Computed values

Intact adsorbed RuO4 on aminated monoclinic HfO2(001), with 3.8 bridging NH2 and 3.8 bridging OH per nm² (coverage 0.95 per nm²) was studied in r2SCAN on r2SCAN+rVV10 geometries (remark: the surface is metastable, as it has a lower form), where its adsorbate-induced vacuum level shift relative to the adsorbate-free surface equals 0.18 eV.

Intact adsorbed MgCp2 on hydroxylated α-Al2O3(0001) slab carrying 15.3 bridging OH groups per square nanometer of surface (surface coverage 0.73 nm⁻²) was studied in r2SCAN on r2SCAN+rVV10 geometries (remark: partly dissociated, with a bond stretched by over 18%), where its adsorbate-induced vacuum level shift relative to the adsorbate-free surface equals 2.07 eV.

Intact adsorbed Mo(CO)6 on clean h-La2O3(0001) surface (surface coverage 0.83 nm⁻²) was studied in r2SCAN on r2SCAN+rVV10 geometries (remark: a bond of the surface opens), where its adsorbate-induced vacuum level shift relative to the adsorbate-free surface equals 0.96 eV.

Within r2SCAN on r2SCAN+rVV10 geometries, intact adsorbed Hf(NMe2)4 on hydroxylated anatase TiO2(001), with 4.7 terminal OH per nm² (coverage 0.78 per nm²) (remark: the real surface's full reconstruction is left out; at best metastable, as a reacted form is lower) is found to have an adsorbate-induced vacuum level shift relative to the adsorbate-free surface of -0.94 eV.

Within r2SCAN on r2SCAN+rVV10 geometries, intact adsorbed C2H4 on clean (10-10) surface of GaN (surface coverage 1.01 nm⁻²) is found to have an adsorbate-induced vacuum level shift relative to the adsorbate-free surface of -0.16 eV.

Reacted ZnEt2 (split into C2H5Zn (on C and Si) and C2H5 (on Si)) on bare 4H-SiC(11-20) (surface coverage 0.93 nm⁻²) was studied in r2SCAN on r2SCAN+rVV10 geometries (remark: other products may be lower), where its adsorbate-induced vacuum level shift relative to the adsorbate-free surface equals -1.00 eV.

Within r2SCAN on r2SCAN+rVV10 geometries, intact adsorbed hexafluoroacetylacetone (enol) on amorphous Si3N4 surface with 4.3 NH2 and 4.3 NH groups per nm² (surface coverage 0.86 nm⁻²) (remark: one small patch, and a learned potential made the glass; the surface is metastable, as it has a lower form; at best metastable, as a reacted form is lower) is found to have an adsorbate-induced vacuum level shift relative to the adsorbate-free surface of 0.37 eV.

Within r2SCAN on r2SCAN+rVV10 geometries, the adsorbed product of the step O-H* + O-SnCl3* → (O)2SnCl2* + HCl (earlier: SnCl4 binds at O-H and loses Cl as HCl) on a-SiO2 functionalized with OH at 4.1 groups/nm² (surface coverage 0.69 nm⁻²) (remark: one small patch, and a learned potential made the glass; the surface is metastable, as it has a lower form; the product may have lower forms) is found to have an adsorbate-induced vacuum level shift relative to the adsorbate-free surface of 0.04 eV.